crystal, symmetry, theory, ionisation energy [eV]
(1 0 0)-oriented zinc peroxide surface, Pa-3, DFT (r2SCAN), 5.38